Q: What does r²SCAN+D3(BJ) give for the Rh3V (311) surface (Pm-3m, #221) (4.5 Å thin film)?
A: The DOS near E_F (about ±0.2 eV) is 0.768 states/eV per atom.

Task: estimate the DFT-LDA result for Au substituting for Al in Co2AlSi2 (P-3m1) (1 in 6).
Answer: DOS near E_F (about ±0.4 eV) 0.397 states/eV per atom

Q: What does MACE-MPA-0+D3(BJ) (machine-learned potential) give for a neutral La-on-K antisite defect (La_K) (site 2 of 2) in LaK2RbI6 (R3, #146) (pure-element reservoirs, 30-atom supercell)?
A: The E_form is 1.33 eV.

Q: What does GGA-PBEsol give for Mo3W2Nb (Cmmm, #65)?
A: The DOS near E_F (about ±0.2 eV) is 0.480 states/eV per atom, the G_VRH is 126.4 GPa, the Young's modulus E in the Hill approximation is 329.1 GPa, the ν_H is 0.302, the longitudinal sound speed in the polycrystalline material is 5.824 km s⁻¹ and the transverse acoustic velocity v_T in polycrystalline form is 3.101 km s⁻¹.

Q: What does PET-OMAD-S (machine-learned potential) give for Hf substituting for Y (next to 3 S, 1 Se and 2 Si) in Y4SiSeS2 (P2/m) (1 in 16)?
A: The ΔE_sub is 1.32 eV.

Q: What does HSE03 give for a film with its surfaces parallel to the (001) planes of Bi2Pd4Sr (thickness: approx. 11 Å, indexing: ordered cell, substitution: Sb for outermost Bi)?
A: The DOS near E_F (about ±0.2 eV) is 0.464 states/eV per atom.

Task: estimate the r²SCAN result for a neutral missing O atom (Va_O) (3-fold site) in VZrO4 (P2/c, #13) (supercell size: 24 atoms).
Answer: cell spin magnetic moment 6 μB and highest spin magnetic moment among all atomic sites 1.560 μB

Task: estimate the HSE result for a neutral missing Se atom (v_Se) (next to 3 Cd and 1 Hg) in HgCdSSe (Cm, #8) (pure-element reservoirs, 32-atom supercell) (remark: doubtful: it includes the strain energy of another functional's geometry).
Answer: E_form 2.07 eV